A neutral Bi interstitial in Na3Ba3SbBi2 in P31m (27-atom cell) was studied in B1WC (remark: doubtful), where its calculated maximum gap around the Fermi energy equals 0.465 eV, its calculated gap between the highest occupied and lowest unoccupied levels equals 0.465 eV and its total spin moment m_s of the cell equals 1 μB.
MgHg3STe3 in No. 6 was studied in DFT (PBEsol), where its ρ_calc equals 6.815 g/cm³, its nearest-neighbor distance averaged over all atoms equals 2.661 Å, its cell parameter a equals 7.705 Å, its lattice parameter b equals 4.495 Å, its lattice parameter c equals 7.737 Å and its conventional unit-cell parameter β equals 108.9 deg.
Within DFT-LDA, Ga6AlAsSb6 in No. 44 is found to have a calculated gap between the highest occupied and lowest unoccupied levels of 0.029 eV.
Within r2SCAN+rVV10, CdI2-type NiO2 is found to have a median energy of optical transitions of 2.859 eV.
Within hybrid DFT (HSE06), gold at the palladium position (site 2 of 3) in Lu3Pd4 in No. 148 (1 out of 16) is found to have a ΔE_sub of 0.58 eV.
A (100) film of Al2BP3 (about 7 Å thick (on the ordered crystal's own axes), with Sb for the outermost P) was studied in hybrid DFT (HSE06), where its calculated min. direct gap equals 0.839 eV.
Within DFT (r2SCAN), CrTiCN in P4mm (remark: doubtful) is found to have a bulk modulus B of 255 GPa.
Within DFT (r2SCAN), gallium at the tin position in SnGe4 in No. 88 (1 out of 6) is found to have a ΔE_sub of -0.01 eV.
The (001) surface of KNaZnSe2 in C2/c (10.8 Å film) was studied in DFT (PBEsol), where its electron affinity (EA) equals 2.68 eV.
Within hybrid DFT (HSE06), the MgZn4O5 (010) surface in No. 71 (thickness t = 6.4 Å) is found to have a γ_surf of 0.75 J/m².
Within hybrid DFT (HSE06), the SrGeTeO6 (11-20) surface in No. 149 (thickness t = 7.6 Å) is found to have a calculated VBM–CBM gap of 3.48 eV.
Within DFT-LDA, Sc8C4S2TeSe in Imm2 is found to have a density of states within about 0.4 eV of the Fermi energy of 0.168 states/eV per atom.
Sn2TiSe6 in No. 162 was studied in mBEEF, where its density of states within about 0.4 eV of the Fermi energy equals 0.349 states/eV per atom.
Within OFR2, MoCoGe in No. 62 (remark: doubtful: it includes the strain energy of another functional's geometry) is found to have an enthalpy of formation of -0.14 eV/atom.
The (110) surface of Sc3Te2Se2 in C2/m (3.7 Å film) was studied in DFT (r2SCAN), where its nearest-neighbor distance averaged over all atoms equals 2.643 Å, its geometric slab thickness excluding atomic radii equals 2.905 Å and its closest atom–atom distance equals 2.584 Å.
Within DFT-LDA, Sc8In2AlGa in Imm2 is found to have a calculated VBM–CBM gap of 0.00 eV.